Simulation summary

- bare Ru(0001), reaction Ru(tmm)(CO)3 → Ru(tmm)(CO)2* + CO* (Ru(tmm)(CO)3 = tricarbonyl(trimethylenemethane)ruthenium) at a full inhibitor layer of butyl(dimethylamino)dimethylsilane (bound by SiMe2(nBu)(NMe2) → SiC8H20N* + ½ H2; 1.9 per nm²), less one molecule per cell,, 1.57 nm² cell: r²SCAN+rVV10 shorter reacting Ru-C distance at the transition state 1.90 Å, longer of the two Ru-C distances involved in the reaction at the transition state 2.83 Å, transition-state Ru–Ru separation at the reaction centre 2.70 Å
- Cu (111), bare, reaction Ru(tmm)(CO)3 → Ru(tmm)(CO)2* + CO* (Ru(tmm)(CO)3 = tricarbonyl(trimethylenemethane)ruthenium) at a full inhibitor layer of (dimethylamino)dimethyl(octyl)silane (bound by SiMe2(nOct)(NMe2) → SiC12H28N* + ½ H2; 1.3 per nm²), less one molecule per cell,, 1.48 nm² cell: r²SCAN+rVV10 reacting Ru–C bond distance at the saddle point 2.69 Å, reacting C–Cu bond distance at the saddle point 1.89 Å